Compound  Space group  Case  Theory  Remark  Magnetic moment [μB/atom]
CoCu3  Cmcm  spins up-up-down-down  r²SCAN  -  0.00
trigonal Cr4TiSe8  P-3m1  -  DFT-LDA  -  0.79
CsRbIrCl4Br2  I-4m2  -  MS-PBEl  -  0.11
TiCoPtAl  F-43m  -1.2% uniaxial strain along [001]  r2SCAN+rVV10  -  0.50
trigonal V2Sn3S6Se4  P3m1  +3% uniaxial strain along [11-20], other dimensions held  rev-vdW-DF2  -  0.14
trigonal KCdCrBr6  P312  +1% biaxial strain in the (0001) plane, other dimensions held  SCAN  -  0.33
tetragonal NiAgIr6  P4/mmm  -  GGA-PBEsol  -  0.28
tetragonal BaEuCu2Se2F2  P4mm  -2% biaxial strain in the (001) plane  r²SCAN  -  0.87
monoclinic Ca2Co2N3  C2/m  at 5 GPa  GGA-PBEsol  -  0.01
hexagonal Co4PdCu  P-6  -  HSEsol  -  1.38
double perovskite Sr2CrSbO6  C2/m  spins 120° spiral  AM05+U  -  0.00
cubic ScMn2  Fd-3m  -  PBEsol+SOC  doubtful  0.11
hexagonal HCoOCl  P63mc  spins parallel  B3LYP  -  0.75
cubic TaIrCo4  F-43m  +1.5% biaxial strain in the (001) plane  r²SCAN  -  1.25
tetragonal MnFe4Co4Ni  P4mm  +3% uniaxial strain along [110]  vdW-DF2  -  1.56
trigonal Mg2NiO3  P-3m1  -  GGA-PBEsol  -  0.33